With transition-state theory on r2SCAN+rVV10, we obtain for the reaction Zn-O + H2O → Zn-OH + H-O of one molecule with one Zn-O bond in vitreous ZnSnO3 (at one 2.06 Å bond picked as typical, with the attacked Zn bonded to 4 O, and the leaving O to 3 Zn and 1 Sn at angles of 86°, 109° and 118° to the bond) (remark: not checked against measurements; a learned potential made the glass; other bonds change too; the search is unsure in glasses with a metal; no tunnelling or back reaction) a log10 of the rate per bond in s⁻¹ (in equilibrium with the gas at 1 bar, 400 °C) of -2.9 and a log10 of the rate per bond in s⁻¹ (in equilibrium with the gas at 1 bar, 900 °C) of 0.4.
Calculations on the reaction W-O + H2S → W-SH + H-O of one molecule with one W-O bond in vitreous WO3 (at one 1.7 Å bond picked for a low transition state, with the attacked W bonded to 4 O, and the leaving O to 1 W) with transition-state theory on r2SCAN+rVV10 (remark: not checked against measurements; a learned potential made the glass; other bonds change too; its cells are open ones, with large voids; may be several orders of magnitude too high; the search is unsure in glasses with a metal; the attacked bond doesn't fully break; no tunnelling or back reaction) yield a log10 of the rate per bond in s⁻¹ (in equilibrium with the gas at 1 bar, 25 °C) of 4.9.
Calculations on the reaction Ge-Ge + CH3OH → Ge-OCH3 + H-Ge of one molecule with one Ge-Ge bond in amorphous GeSe (at one 2.72 Å bond picked as typical, with the attacked Ge bonded to 2 Se and 1 Ge, and the leaving Ge to 2 Se and 2 Ge at angles of 114°, 115° and 127° to the bond) with transition-state theory on r2SCAN+rVV10 (remark: not checked against measurements; a learned potential made the glass; includes a lasting rearrangement of the glass; no tunnelling or back reaction) yield a log10 of the rate per bond in s⁻¹ (in equilibrium with the gas at 1 bar, 400 °C) of -10.5 and a log10 of the rate per bond in s⁻¹ (in equilibrium with the gas at 1 bar, 900 °C) of -4.5.
Calculations on the reaction Si-O + NH3 → Si-NH2 + H-O of one molecule with one Si-O bond in vitreous HfSiO4 (at one 1.59 Å bond picked as typical, with the attacked Si bonded to 4 O, and the leaving O to 1 Si and 1 Hf at an angle of 157° to the bond) with transition-state theory on r2SCAN+rVV10 (remark: not checked against measurements; a learned potential made the glass; other bonds change too; may be several orders of magnitude too high; the search is unsure in glasses with a metal; the attacked bond doesn't fully break; a higher saddle may lie on the way; no tunnelling or back reaction) yield a log10 of the rate per bond in s⁻¹ (in equilibrium with the gas at 1 bar, 25 °C) of -40.6.